Calculated properties

rev-vdW-DF2 gives CH2 on F-precovered Ir(111) (13.6 F/nm²) (A = 1.03 nm²) a nearest surface Ir distance from adsorbate C of 1.89 Å and a C–H bond length in the adsorbate of 1.10 Å.